Computed values

formula & symmetry & system & functional & remark & energy of formation [eV] \\
\hline
SnSiS2Se2 & C2 & neutral Si-on-Sn antisite, under +3% of biaxial strain in the (001) plane ({110} on the underlying tetragonal axes), 30-atom cell, from the pure elements & DFT-PBE & - & -0.5 \\
HfN & P63/mmc & neutral N vacancy, 36-atom cell, N-rich & DFT-PBEsol & doubtful & 3.8 \\